Formula & Space group & Method & Heat of formation [eV per atom] & lab value \\
\hline
monoclinic CuNb₂O₆ & P2₁/c, no. 14 & r²SCAN & -2.42 & - \\
UPt7Ag2 & C2/m & r²SCAN & -0.39 & - \\
Fe & Pmmm, no. 47 & r²SCAN & 0.07 & - \\
Ca4SnAs4 & P-43n & r²SCAN & -1.11 & - \\
NiFe2InTe3 & C2/m & r²SCAN & -0.14 & - \\
AuNb29N50 & Amm2 & r²SCAN & -0.94 & - \\
Zn₃Si₈N₁₀ & P2₁/m, no. 11 & r²SCAN & -0.84 & - \\
brucite Mg(OH)₂ & P-3m1, no. 164 & r2SCAN+rVV10 & -1.91 & formation enthalpy -924.7 kJ/mol (trigonal, 298 K) \\